Simulation summary

r2SCAN+rVV10 predicts that MgNi4S5 [I-4] has a volumetric mass density of 3.99 g/cc, an E_compound − E_competing phases of 140 meV per atom and a cohesion energy of 4.29 eV/atom. DFT-PBEsol predicts that the NiPd2Cd(100) surface [P4/mmm] has a specific surface energy of 1.59 J/m2. DFT (r2SCAN) gives MgGa2GeO6 [P-1] a volumetric mass density of 5.18 g/cc, an E_compound − E_competing phases of 10 meV per atom and a cohesion energy of 5.04 eV/atom. r2SCAN+rVV10 gives Ti(CO3)2 [P21/c] a volumetric mass density of 2.87 g/cc, an E_compound − E_competing phases of 41 meV per atom and a cohesion energy of 6.17 eV/atom. r2SCAN+U predicts that Ni2InGaO5 [P-1] has a V/N of 10.9 A^3/atom. DFT (r2SCAN) gives CuRuO3 [P21/c] a magnetic moment per atom of 0.00 Bohr magnetons per atom. DFT (r2SCAN) predicts that CaMn2GeN4 [I-42m] has a formation energy from the elements of -0.62 eV/atom. r2SCAN+U gives CuAuCrO5 [R-3] a magnetic moment per atom of 0.00 Bohr magnetons per atom. r2SCAN+U predicts that triiron tetraoxide (Fe3O4) [C2/m] has a largest local moment of 3.92 μ_B, a μ_0M_s of 0.77 T and an energetic preference for ferromagnetism over the lowest-lying alternative ordering of -152 meV per magnetic atom. Experimentally, Fe3O4 (Fd-3m) has an ordered moment of 3.7 μB (powder, for Fe, 298 K, B (octahedral) site, room temperature uncertain). Experimentally, Fe3O4 (magnetite, Fd-3m) has a saturation magnetisation of 0.6 T (saturation). DFT (r2SCAN) gives Fe6Co2Al [R-3] a largest local moment of 2.72 μ_B, a μ_0M_s of 2.11 T, a magnitude of the spin polarisation P at the Fermi energy of 19 % and an energetic preference for ferromagnetism over the lowest-lying alternative ordering of 290 meV per magnetic atom. DFT (r2SCAN) gives CaMo [P4/nmm] a magnetic moment per atom of 0.00 Bohr magnetons per atom. PBEsol+DMFT at 600 K gives NaMn6N9 [P-62m] (double counting: following, bands: pbesol, kelvin: 600) a proportion of states on the magnetic ions at the poorer edge of the DMFT band gap, defined as 0 if the gap is absent or set by a broad band of 0.00 % and a DMFT lasting moment m averaged over the Mn sites of 0.60 μ_B. r2SCAN+rVV10 predicts that ZnGe2P2 [P-4] has a volumetric mass density of 4.46 g/cc, an E_compound − E_competing phases of 7 meV per atom and a cohesion energy of 3.60 eV/atom. DFT (r2SCAN) predicts that Y2Fe2O5F2 [I41/amd] has a magnetic moment per atom of 0.00 Bohr magnetons per atom. r2SCAN+rVV10 gives InMoN2 [C2/m] a formation energy from the elements of -0.38 eV/atom. r2SCAN+rVV10 predicts that the TiMoCo2Si2(112) surface [I-42d] (treated as non-magnetic) (remark: may be polar) has a specific surface energy of 2.78 J/m2.